Computed values

PbZnS2 (Cm), (010) surface, 3.8 Å film | PET-OMAD-S (machine-learned potential) (remark: doubtful: the cells may differ in a second way, such as a distortion that only some of them made, so their differences needn't come from the stated change) | surface energy: 0.09 J/m²
WC-type molybdenum mononitride, (11-20) face, d_slab = 8.6 Å | PBE | surface energy: 1.85 J/m²
Sc2InN3 (Immm), (001) surface, 19.2 Å film | PBEsol | surface energy: 2.77 J/m²
hexagonal Pd6GeSi2 (P-62m, no. 189), (10-10) face, d_slab = 11.3 Å | PBEsol | surface energy: 1.70 J/m²